Calculated properties

At the DFT-PBE level, In4P3Sb (P3m1) shows an elastic constant C44 of 21.25 GPa.
According to DFT-PBEsol, a two-dimensional crystal of MnPSe3 (remark: doubtful: it includes the strain energy of another functional's geometry) has a formation energy of -0.17 eV per atom.
At the SevenNet-l3i5+D3(BJ) (machine-learned potential) level, NbO5Ta (Pmm2) (+1% biaxial strain in the (001) plane) shows an energy relative to the unstrained cell of 2.424 meV/atom and a mean in-plane stress, positive in tension of 3.042 GPa.
According to DFT-PBEsol, Al2GaO6Sc (Imm2) has a static dielectric constant of 57.7.
According to SCAN, vacancy-ordered double perovskite Rb2ZrCl6 (Fm-3m) has a calculated band gap of 4.02 eV.
According to DFT-PBE, CGeSi14 (P-42m) has a formation energy of 0.08 eV per atom.
According to PET-MAD-S 1.6 (machine-learned potential), Cd2MgS4Zn (P3m1) has a formation energy of -1.07 eV per atom.
At the DFT (r2SCAN) level, InN2Sc (R-3m) (+1.6% biaxial strain in the (0001) plane) shows a lowest optical phonon at the zone centre (negative if imaginary) of 130.8 cm⁻¹, a mean electronic relative permittivity of 8.306, a long-wavelength refractive index (mean over directions) of 2.882 and a birefringence (extraordinary less ordinary index) of -0.115.
According to rigid-ion Morse (force field), NiO2Zn (P-4m2) (remark: not the ground state; doubtful: it relaxed to a cell whose proportions differ from the given one's by over 8%) has a bulk modulus of 148 GPa.
At the DFT-PBE level, a two-dimensional crystal of Se2Sn shows a calculated band gap of 0.80 eV.
According to DFT-PBEsol, Mg2Pb3S4Se (Imm2) (+3% biaxial strain in the (001) plane) has a hole mass (harmonic mean over directions) of 0.419 m_e, an energy relative to the unstrained cell of 13.68 meV/atom and a mean in-plane stress, positive in tension of 3.081 GPa.
Experimentally, O2Ti (rutile, P42/mnm) has a density of 4.25 g/cm³. According to DFT-PBE, O2Ti (P3121) has a density of 2.194 g/cm³, a mean distance to the nearest neighbour of 1.822 Å, a lattice constant a of 5.755 Å, a lattice constant c of 6.323 Å and a shortest distance from Ti to another atom of 1.822 Å.